Simulation summary

AgBiTeSe (space group F-43m) by r2SCAN+rVV10 → shear modulus 21 GPa, Young's modulus 55 GPa
FeO (space group I4_1/acd) by r2SCAN+U → shear modulus 34 GPa, Young's modulus 93 GPa [lab value: FeO (cubic, Fm-3m): shear modulus = 46.8 GPa (single crystal, isotropic average, zero-pressure intercept of linear fit below 4.7 GPa, GHz ultrasonic interferometry)]